{"compound": "ordered LiTa0.75Nb0.25O3", "space_group": "No. 146", "method": "r2SCAN meta-GGA", "electron band mass [m_e]": 2.20}
{"compound": "C11H12O7S", "space_group": "No. 11", "method": "r²SCAN+rVV10 shifted to the HSE06 gap", "static index of refraction (electronic only)": 1.71, "high-frequency dielectric constant ε_∞": 2.94, "index of refraction at 589 nm": 1.75, "long-wavelength birefringence": 0.326, "birefringence (λ = 589 nm)": 0.363, "Abbe no.": 27}
{"compound": "hexagonal FeInO3", "method": "r²SCAN+U", "band gap pressure coefficient [meV/GPa]": -4.2, "theoretical derivative of the band gap with respect to ln V [eV]": 0.79, "theoretical V(∂E_g^dir/∂V) [eV]": 0.72, "volume scaling exponent of the magnetic moment": 0.10, "bulk modulus of elasticity [GPa]": 187}
{"compound": "Cs4PoS", "space_group": "P4/mmm", "method": "r²SCAN+rVV10", "hull distance [meV per atom]": 43, "cohesive energy E_c [eV per atom]": 2.60, "ρ [g/cc]": 4.12, "E_form (SOC) [eV per atom]": -1.135}